Simulation summary

Within DD-RSH-CAM, Ru_C in beta-SiC (remark: a charge may not be stable) is found to have a ZPL position for electron capture by a center of charge +1 of 1.49 eV, a d_FC (electron capture, initial charge state +1) of 1.03 eV, a mean energy of the phonons coupled to electron capture by a center of charge +1 of 41 meV and a classical barrier for nonradiative electron capture in the +1 charge state of 0.05 eV.